crystal; symmetry; theory; result
monoclinic Mg7O24Si8; C2/m; DFT (r2SCAN); "ΔE_hull 50 meV atom⁻¹; cohesion energy 5.95 eV/atom; mass density 2.86 g/cc"
trigonal F6Fr2Pt; P-3m1; r2SCAN + SOC; "spin-orbit split-off energy 0.70 eV; spin splitting of the valence band 0.00 meV; k-linear spin-splitting coefficient of the valence band 0.00 eV Å; CB spin splitting 0.00 meV; conduction band spin splitting parameter αc 0.00 eV Å"
tetragonal Ag2InY2; P4/mbm; DFT (r2SCAN); "5p orbital population per In atom (occupied states) 2.6; occupied In 5p band centre relative to EF -2.00 eV"
monoclinic La5Sn4; C2/m; DFT (r2SCAN); magnetic moment 0.04 Bohr magnetons per atom